Calculated properties

perovskite SrTiO3 with 1 Ge for Ti in 8 formula units, stress-free, space group R-3, pseudocubic axes a ≤ b ≤ c
functional: PBEsol on r2SCAN+rVV10 geometries
remark: not checked against measurements; its symmetry isn't settled
mean Z*_aa(Sr): 2.55 e
site-averaged b-axis Born effective charge of strontium: 2.55 e
average Born effective charge of Sr along the c axis: 2.55 e
mean Z*_aa(Ti): 7.12 e
site-averaged b-axis Born effective charge of titanium: 7.12 e
average Born effective charge of Ti along the c axis: 7.12 e

amorphous 1:2:1 indium-gallium-zinc oxide, O atom (bonded to 1 In, 1 Ga and 1 Zn; 3.60 Å from the defect) at an O vacancy (charge +2; the missing O was bonded to 2 Ga and 1 Zn; nearest metals Zn at 2.2 Å, Ga at 2.3 Å, Ga at 2.3 Å, Ga at 3.0 Å and Ga at 3.2 Å)
functional: HSE06 on r2SCAN geometries
remark: such values missed their lab check; a learned potential made the glass
C_Q (e²qQ/h) of ¹⁷O: 4.55 MHz

amorphous In-Zn oxide (In:Zn = 2:1), O atom (bonded to 4 In at 2.05 to 2.44 Å), defect-free, quenched sample 2
functional: r²SCAN
remark: such values missed their lab check; a learned potential made the glass
C_Q (e²qQ/h) of ¹⁷O: 1.45 MHz
asymmetry parameter η of the electric field gradient tensor: 0.28

hydroxylated (0001) surface of α-Al2O3 with a bridging OH density of 15.3 nm⁻², reaction O-H* + O-AlMeCl* → (O)2AlCl* + CH4 (later ligand exchange; following O-H* + AlMe2Cl → O-AlMeCl* + CH4; the grafted Al is bonded to one O and two OH of the surface), 1.37 nm² slab cell
functional: r2SCAN+rVV10
net Bader charge of the reacting O atom at the saddle point: -1.59 e
net Bader charge of the reacting H atom at the saddle point: 0.47 e
net Bader charge of the reacting Al atom at the saddle point: 2.55 e
net Bader charge of the reacting C atom at the saddle point: -0.61 e

Si27C18O45H54 model of organosilicate glass (SiCOH) with a methyl-to-silicon ratio of 2:3, reaction Si-O + HCl → Si-Cl + H-O of one molecule with one Si-O bond, for one reaction site picked to give a low-energy product, where O joining 2 Si at 140° is displaced from Si bonded to 3 O and 1 C, breaking a 1.64 Å bond
functional: PBE0-D3(BJ) on r2SCAN+rVV10 geometries
remark: the glass is a bond-switching model
calculated supercell bandgap at the Γ point prior to insertion of the molecule: 7.88 eV
calculated band gap E_g of the simulation cell (Γ point, pre-reactive complex): 7.92 eV
calculated gamma-point energy gap of the simulation cell at the TS geometry: 7.29 eV
calculated zone-centre energy gap of the cell at the product geometry: 8.00 eV

baddeleyite-type hafnia, Ir_i, spin state with total moment 1 μB for defect charge 0 and 0 μB for defect charge -1, metastable form of the defect at charge -1
functional: r²SCAN
remark: one charge is never the lowest (negative U); the host also self-traps holes; such values missed their lab check
PL band width W(0 K) for hole capture by the -1 state: 0.49 eV

amorphous SiO2 on an amorphous InGaZnO4 substrate, O atom (bonded to 2 Ga at 1.84 Å and 1 In at 2.34 Å; 1.7 Å from the defect's centre; 3.9 Å into the amorphous InGaZnO4 from the interface) at a Ga vacancy with added H (charge -2; 2.9 Å into the amorphous InGaZnO4 from the interface) in a stack
functional: r2SCAN ΔSCF on HSE06 geometries
remark: atoms' shifts narrowly missed their lab check; one small model of the interface; includes a wider rearrangement of the stack
O 1s BE shift vs. the same atom without the defect: -1.21 eV

rhodium silicide in Pnma, No. 62, (1 1 1) slab, outer planes as cut: Rh/Si/Rh/Si at depths of 0.0/0.8/1.0/1.1 Å, axes: 5.6 × 3.1 × 6.4 Å
functional: r2SCAN+rVV10//rev-vdW-DF2
remark: not checked against measurements
work function φ: 4.6 eV

amorphous SiO2 with 4.1 OH per nm², reaction O-[C2H6ClSi]* + MoO2Cl2 → O-MoOCl2(O[C2H6ClSi])* at a full inhibitor layer of dichlorodimethylsilane (bound by SiMe2Cl2 + H* → SiC2H6Cl* + HCl; 2.8 per nm²), 1.45 nm² cell, gas at 10 Pa
functional: transition-state theory on r2SCAN+rVV10
remark: not checked against measurements; one patch of a glass that a learned potential made; the product can fall back, so it assumes a further step that takes 1 s; the slab has a lower form; with estimated vibrations
base-10 logarithm of the per-site net rate in s⁻¹ at 250 °C, assuming no competing reactions: -11.9
base-10 logarithm of the per-site net rate in s⁻¹ at 400 °C, assuming no competing reactions: -11.2
base-10 logarithm of the per-site net rate in s⁻¹ at 550 °C, assuming no competing reactions: -11.7

atomic O coadsorbed with Cp on Rh(111) (Cp preadsorbed at 1.3 per nm²), simulation cell of 1.57 nm² in the surface plane
functional: rev-vdW-DF2
Bader charge on the adsorbate (net): -0.78 e
work function shift upon adsorption: 0.07 eV
highest harmonic wavenumber of the adsorbate: 481 1/cm

otherwise H-terminated Si(001)-(2×1), reaction GaCl3(g) → GaCl2* + Cl* (dissociative adsorption) at neighbouring atoms of two dimers in one row (bare Si and bare Si), 2.36 nm² slab cell
functional: ωB97M-V//r2SCAN+rVV10
remark: not checked against measurements
reaction energy ΔE, separated reactants → product: -3.35 eV

Ir in Fm-3m, interstitial F
functional: RPBE
remark: not checked against measurements; may not be converged with the cell's size
relative formation energy of F (most stable site = 0): 2.50 eV

the reaction H2* → 2 H* on Ru(0001)
functional: RPBE//rev-vdW-DF2
remark: it probably has a faster way to split
forward barrier E_a,fwd, referenced to the adsorbed reactant: 0.04 eV
energy of the activated complex relative to the reactant in the gas phase: -0.25 eV

CsCl-type IrAl(110) / 4 atomic planes of hcp Ru(0001) / CsCl-type IrAl(110) junction, bottom-up, matched 5:10:5 in-plane cells, ≤ 3.2% lattice strain, aligned close-packed directions
functional: r2SCAN + Landauer transport
remark: this method missed its lab check on sharp joins of pure metals; an idealized interface
RA: 8.95 fΩ m²
1 − T̄ (T̄ = mean electron transmission probability): 73.4 %
Landauer conductance per unit area: 0.08195 ×10¹⁵ S/m²

amorphous In-Ga-Zn oxide (In:Ga:Zn = 2:1:1), In atom (with a share of the trapped electrons; neighbours O at 2.08, 2.19, 2.29, 2.49 and 2.51 Å; nearest metal Ga at 2.62 Å; 2.97 Å from the defect) at interstitial H (charge -1; as a hydroxyl; nearest metals In at 2.8 Å, In at 2.8 Å, In at 2.9 Å, In at 3.0 Å and In at 3.1 Å)
functional: r²SCAN
remark: such values missed their lab check, which had only other elements; a learned potential made the glass; it may ionize in a larger cell; metals trap two of the electrons, and in HSE06 such forms are almost never as stable as charge +1; includes a lasting rearrangement of the glass
indium-115 quadrupolar coupling C_Q: -380 MHz
asymmetry parameter η of the electric field gradient tensor: 0.22

otherwise H-terminated Si(001)-(2×1), reaction SiH2CH3* → SiH* + CH4(g) (elimination from an adsorbed fragment; the group's CH3 leaves with one of its own H atoms) at the two atoms of one dimer (Ge-SiH2CH3 and Ge-H), 2.36 nm² slab cell
functional: r2SCAN+rVV10
remark: not checked against measurements
net reaction energy to the desorbed, separated products: 1.79 eV
reaction energy, final state = products on the surface before desorption: 1.67 eV
E_des (product): 0.12 eV

the gas-phase ion-pair formation e⁻ + YCl3(PH3) → YCl3⁻ + PH3⁺ + e⁻
functional: r2SCAN-D4//ωB97X-D3(BJ)
remark: not checked against measurements
0 K thermochemical threshold energy: 8.93 eV

amorphous 3:2:1 indium-gallium-zinc oxide, O atom (neighbours Ga at 1.99 Å (which has 5 O), In at 2.08 Å (5 O), In at 2.13 Å (5 O), In at 2.63 Å (6 O); 2.96 Å from the defect) at an O vacancy (charge +1; the missing O was bonded to 1 In, 1 Ga and 1 Zn; nearest metals In at 2.2 Å, Ga at 2.5 Å, Zn at 2.6 Å, Zn at 2.7 Å and In at 3.4 Å)
functional: r²SCAN
remark: a learned potential made the glass; it may ionize in a larger cell; this form is never the stable one in HSE06
s-like net spin within the atom's PAW radius: 0.006 electrons
p-electron spin moment of the atom within its PAW sphere: 0.023 electrons

Ti(CH3)2Cp2 adsorbed on Si-terminated C49-TiSi2(021) (axes a < c < b)
functional: r2SCAN+rVV10//rev-vdW-DF2
remark: the same calculation in rev-vdW-DF2 missed its lab check on binding energies
free energy of adsorption with harmonic vibrational contributions at 200 °C and 10 Pa: 0.01 eV
free energy of adsorption with harmonic vibrational contributions at 300 °C and 10 Pa: 0.30 eV
free energy of adsorption with harmonic vibrational contributions at 400 °C and 10 Pa: 0.58 eV

pair of bare Mo(110) and, as its reference, amorphous Ta2O5 with 4.7 OH/nm², initial uptake of MoCl5 after the inhibitor ethanol (100 Pa; a full layer wherever it stays), precursor pressure of 10 Pa
functional: transition-state theory on rev-vdW-DF2//r2SCAN+rVV10 (no better than guessing on published processes)
remark: this method missed its lab check on sticking probabilities; first steps on ideal surfaces, not a film's selectivity; one patch of a glass that a learned potential made; the limits are for a further step that takes 1 s or no time; the slab has a lower form; this approach missed its lab check on selectivity; uptake on Mo(110) is rough; uptake on Ta2O5 is rough
lower bound on the base-10 logarithm of the uptake rate on Mo(110) relative to Ta2O5 at 250 °C: 3.5
lower bound on the base-10 logarithm of the uptake rate on Mo(110) relative to Ta2O5 at 400 °C: 3.8
upper bound of log_10(r_Mo(110)/r_Ta2O5), r = uptake rate, at 250 °C: 18.8
upper bound of log_10(r_Mo(110)/r_Ta2O5), r = uptake rate, at 400 °C: 18.4

the gas-phase reaction [Be(OtBu)2]2 → 2 Be(OtBu)2
functional: ωB97M-V//PBE0-D3(BJ)
remark: not checked against measurements
reaction enthalpy for dissociation at 298 K: 229.8 kJ mol⁻¹
Δ_rG (298 K, 1 bar): 157 kJ mol⁻¹
Δ_rG (500 K, 1 bar): 107 kJ mol⁻¹
Δ_rG (700 K, 1 bar): 57 kJ mol⁻¹

freestanding (110)-oriented film of TiO2 in the α-PbO2 structure (Pbcn, 6 cation layers thick), bare slab, Miller indices for a 4.5 × 5.5 × 4.9 Å cell
functional: LDA on r2SCAN+rVV10 geometries
remark: not checked against measurements; these methods wrongly put other TiO2 phases below rutile
E − E_bulk(rutile, P42/mnm): 189.2 meV per cation
ΔE_bulk of the parent crystal vs. rutile (P42/mnm): -28.2 meV per cation

Li adatom defect in free-standing monolayer WSe2 (2H phase)
functional: HSE
remark: such sites, shapes and spins missed their lab check
vertical distance of Li above the outermost atomic plane, charge 0: 1.48 angstrom
net Bader charge of Li in the 0 charge state: 0.89 e
total spin magnetization for charge state -1: 0.0 Bohr magnetons
minimum Li–Se distance for defect charge -1: 2.43 angstrom
vertical distance of Li above the outermost atomic plane, charge -1: 1.48 angstrom
net Bader charge of Li in the -1 charge state: 0.88 e

HfZrO4 in Pc, interstitial Ag, an ordered alloy, in the lowest form on its migration path
functional: HSE
remark: a rival form or path lies close; not checked against measurements
relaxation volume (charge state +2, electron reservoir at the VBM): 19.2 Å^3
relaxation volume for q = +2, E_F at the CBM: 22.7 Å^3

clean GaN(0001) with N adatoms, strained by +3.0% in its plane, reaction 2 N (adatoms) → N2(g) (desorption of a group V dimer) at two adatoms in neighbouring hollows (bare N and bare N), not counting the cost of moving one adatom there from the 2×2 pattern, 1.11 nm² cell
functional: r2SCAN+rVV10
remark: not checked against measurements; the surface rearranged as it relaxed
net reaction energy to the desorbed, separated products: 0.03 eV

3C-silicon carbide, Ni_i, charge q = 0, n_def = 1×10²⁰ cm⁻³
functional: HSE06 (partly with r2SCAN force constants) + T-matrix and Boltzmann transport
remark: the same calculation in r2SCAN missed its lab check
avg. phonon-defect scattering rate (ΔIFC only, f = 2 THz): 0.073 ns⁻¹
avg. phonon-defect scattering rate (ΔIFC only, f = 3 THz): 0.41 ns⁻¹
avg. phonon-defect scattering rate (ΔIFC only, f = 4 THz): 1.5 ns⁻¹
avg. phonon-defect scattering rate (ΔIFC only, f = 6 THz): 10 ns⁻¹
avg. phonon-defect scattering rate (ΔIFC only, f = 8 THz): 42 ns⁻¹
avg. phonon-defect scattering rate (ΔIFC only, f = 12 THz): 47 ns⁻¹

wurtzite AlN co-doped with Li (4.17% of cation sites) and Hf (8.33% of cation sites), zero external stress, random alloy modelled by one Al42Hf4Li2N48 SQS, no domain walls
functional: LDA
remark: not checked against measurements
elastic stiffness C11: 346 GPa
elastic stiffness C12: 139 GPa
elastic stiffness C13: 121 GPa
elastic stiffness C33: 296 GPa
elastic stiffness C44: 104 GPa

CH3CH2CH3* on Si-terminated IrSi(011) (setting with b < a < c)
functional: rev-vdW-DF2
remark: this method missed its lab check on binding energies
free energy of adsorption with harmonic vibrational contributions at 200 °C and 10 Pa: 0.71 eV
free energy of adsorption with harmonic vibrational contributions at 300 °C and 10 Pa: 0.93 eV
free energy of adsorption with harmonic vibrational contributions at 400 °C and 10 Pa: 1.14 eV

aqueous conversion of [Ru(C4H5O6)(H2O)4]²⁺ (octahedral, doublet, ligand bound by 1 alcohol O and 1 carboxyl O, protonated at alcohol O and carboxyl O ×2) to [Ru(C4H5O6)(H2O)4]²⁺ (octahedral, doublet, ligand bound by 1 alcohol OH and 1 carboxyl O, protonated at alcohol O, carboxyl O and coordinated alcohol O), ligand, in any protonation state: L-tartrate
functional: PBE0-D3(BJ)/SMD//B3LYP-D4 with no outer waters
remark: not checked against measurements
change in standard Gibbs free energy at 25 °C: 6.4 kJ mol⁻¹

dissociative electron attachment to gas-phase Ge(NH2)3 forming NH2⁻ and Ge(NH2)2
functional: CCSD(T)//ωB97X-D3(BJ)
remark: not checked against measurements
0 K thermochemical threshold energy: 0.72 eV

aqueous conversion of [Zn(C5H5N)(H2O)5]²⁺ (octahedral, singlet, ligand bound by 1 ring N) to [Zn(C5H5N)(H2O)4]²⁺ (trigonal bipyramidal, singlet, ligand bound by 1 ring N), balanced by liquid water; ligand, in any protonation state: pyridine
functional: LC-ωPBE-D3(BJ)/SMD//B3LYP-D4 with no outer waters
remark: not checked against measurements
change in standard Gibbs free energy at 25 °C: -0.1 kJ mol⁻¹

gas-phase dissociative electron attachment e⁻ + Zn(Me-amd)2 → Zn(Me-amd) + Me-amd⁻, Me-amd: N,N'-dimethylacetamidinato
functional: ωB97M-V//ωB97X-D3(BJ)
remark: not checked against measurements
0 K thermochemical threshold energy: 2.02 eV